a hydrogen-like model (on r²SCAN's band mass) predicts that Ge_i in Cd5ZnO6 in C2/m, monoclinic (remark: a hydrogen-like estimate) has a donor ionization energy of 0.00 eV and a deepest defect level measured from the nearest band edge of 0.06 eV.

r²SCAN+rVV10 gives silicon monoselenide in C2/m, monoclinic a net magnetic moment μ of 0.00 μB/atom.

HSE06 gives BaSn2O5 in Pnma, orthorhombic a calculated bandgap of 3.44 eV.

r²SCAN predicts that W2Be in I4/mcm has a D_calc of 16.00 g/cm^3, an energy of cohesion of 6.68 eV atom⁻¹ and a DOS at EF of 0.305 per eV per atom.

r²SCAN gives Gd2SCl4 in C2/c, monoclinic a bulk modulus B0 of 51 GPa.

r²SCAN gives TiTa5 in P2_1/m, monoclinic a D_calc of 14.75 g/cm^3, an energy relative to the most stable decomposition products of 44 meV atom⁻¹, an energy of cohesion of 7.37 eV atom⁻¹ and a DOS at EF of 1.41 per eV per atom.

HSE06 gives BeZnSi2P4 in I-4, tetragonal a net magnetic moment μ of 0.00 μB/atom.

HSE06 predicts that ordered Mg0.5Hg0.5S in I-42d, tetragonal has a calculated minimum direct band gap of 2.31 eV.